bare monoclinic HfO2(001), C atom (in C3H9Si; bonded to 3 H and Si; C-Si 1.88 Å) of reacted SiHMe3 (split into C3H9Si (on Hf and O) and H (on Hf)), coverage 0.95 per nm² | PBEsol ΔSCF on r2SCAN+rVV10 geometries (remark: its lab check passed, but had no case like this; the surface is metastable, as it has a lower form; other products may be lower) | C 1s binding energy (referenced to the vacuum level of the adsorbate-free surface, calibrated to one measured line): 289.94 eV